Calculated properties

| Crystal | Space group | Case | Functional | Substitution energy [eV] |
|---|---|---|---|---|
| trigonal Sn2Hf3S3Se7 | P3m1 | Sb(S) center (site 2 of 3), 1 in 9 | r2SCAN+D3(BJ) | 3.6 |